Computed values

We ran r²SCAN on the (211) surface of NdPd2O4 in I41/a and found that its γ_surf is 1.4 J/m^2. We ran r²SCAN on the (10-17) surface of KYO2 in R-3m and found that its γ_surf is 0.8 J/m^2. When the (112) surface of SrNiSn3 in I4mm (no spin) is calculated with r²SCAN, the γ_surf is 0.7 J/m^2. When the tetragonal Bi3In4Pb (101) surface in I4/mcm is calculated with r²SCAN+rVV10, the γ_surf is 0.5 J/m^2. When the monoclinic Cu2HgO4 (20-1) surface in C2/m is calculated with r²SCAN, the γ_surf is 0.2 J/m^2. When the monoclinic B2Er2K2O10Te (100) surface in P2_1/c is calculated with r²SCAN, the γ_surf is 0.8 J/m^2. When the tetragonal BaPd2Sb2 (100) surface in P4/nmm is calculated with r²SCAN, the γ_surf is 0.7 J/m^2. When the hexagonal GeHfMn (20-21) surface in P-62m is calculated with r²SCAN, the γ_surf is 1.9 J/m^2. When the tetragonal Os4PaSc3 (111) surface in P4/mmm is calculated with r²SCAN, the γ_surf is 2.2 J/m^2. We ran r²SCAN+rVV10 on the (20-1) surface of CuMg2InSe4 in Cm and found that its γ_surf is 0.6 J/m^2. We ran r²SCAN on the (010) surface of CsCuSe2 in Pmmm and found that its γ_surf is 0.2 J/m^2. When the (100) surface of Ba4Ge2Te5Se3 in P1 is calculated with r²SCAN+rVV10, the γ_surf is 0.4 J/m^2. We ran r²SCAN+rVV10 on the orthorhombic Gd3O6Sc (110) surface in Cmc2_1 and found that its γ_surf is 1.2 J/m^2. We ran r²SCAN+rVV10 on the hexagonal S3SbSc4 (10-12) surface in P6_3/mmc and found that its γ_surf is 1.1 J/m^2. We ran r²SCAN on the (310) surface of Ta3Sb in Pm-3n and found that its γ_surf is 2.2 J/m^2. We ran r²SCAN on the hexagonal Ge3Sb3Sc10 (10-12) surface in P-62m and found that its γ_surf is 1.1 J/m^2. When the monoclinic Hg3SSe2 (33-1) surface in Cc is calculated with r²SCAN, the γ_surf is 0.2 J/m^2. We ran r²SCAN on the (001) surface of Ag2HgGeTe3S in Cm (remark: may be polar) and found that its γ_surf is 0.5 J/m^2. When the orthorhombic CFC-12 (110) surface in Fdd2 is calculated with r²SCAN+rVV10, the γ_surf is 0.1 J/m^2. We ran r²SCAN on the monoclinic Cu2In2SSe3 (101) surface in C2 and found that its γ_surf is 0.5 J/m^2. When the hexagonal BeDyFe4 (21-30) surface in P6/mmm is calculated with r²SCAN, the γ_surf is 2.1 J/m^2. We ran r²SCAN on the tetragonal HZO (101) surface in P-4m2 and found that its γ_surf is 1.3 J/m^2. When the (111) surface of B2 ScCd in Pm-3m is calculated with r²SCAN, the γ_surf is 1.4 J/m^2. When the (11-3) surface of Y2NiMnO6 in P21/c is calculated with r²SCAN+U, the γ_surf is 1.6 J/m^2. When the monoclinic silver orthovanadate (31-2) surface in C2/c is calculated with r²SCAN, the γ_surf is 0.5 J/m^2. When the orthorhombic CuHg2Te3 (132) surface in Imm2 is calculated with r²SCAN+rVV10, the γ_surf is 0.4 J/m^2. We ran r²SCAN on the triclinic BBaBiS4 (100) surface in P-1 and found that its γ_surf is 0.1 J/m^2. When the tetragonal Al2S2Te (101) surface in I4_1md is calculated with r²SCAN+rVV10 (remark: may be polar), the γ_surf is 0.9 J/m^2. We ran r²SCAN on the L12 scandium trialuminide (111) surface and found that its γ_surf is 1.4 J/m^2. When the (0001) surface of CaMg2Bi2 in P-3m1 is calculated with r²SCAN, the γ_surf is 0.5 J/m^2. When the orthorhombic FeGaMn14 (111) surface in Cmmm is calculated with r²SCAN, the γ_surf is 1.6 J/m^2. Measurements on SiO2 (phase not stated) find a mean surface energy of 0.307 J/m² (silica). When the (20-1) face of moganite (silica) in C2/c is calculated with r²SCAN, the γ_surf is 1.1 J/m^2.